Calculations on an adsorbed silver cluster of 3 atoms on clean TiC(100) (most stable of the structures adsorbed flat) with r2SCAN+rVV10 yield a shortest Ag-Ag internuclear distance in the cluster of 2.70 Å, a d_min(C_surf) of 2.19 Å, a Bader charge transfer from the cluster to the support (positive when the cluster loses electrons) of 0.13 e, a net Hirshfeld spin moment of the cluster of 0.0 μ_B and an adhesion energy relative to the free cluster frozen in its supported geometry (positive = bound) of 4.09 eV.

With r2SCAN+rVV10, we obtain for Ag_3 on the α-cristobalite SiO2(101) surface, surface F concentration 4.9 nm⁻² (energetically preferred 3D or upright adsorption geometry) a shortest Ag-Ag internuclear distance in the cluster of 2.59 Å, a d_min(O_surf) of 2.53 Å, a Bader charge transfer from the cluster to the support (positive when the cluster loses electrons) of 0.08 e, a net Hirshfeld spin moment of the cluster of 0.9 μ_B and an adhesion energy relative to the free cluster frozen in its supported geometry (positive = bound) of 0.55 eV.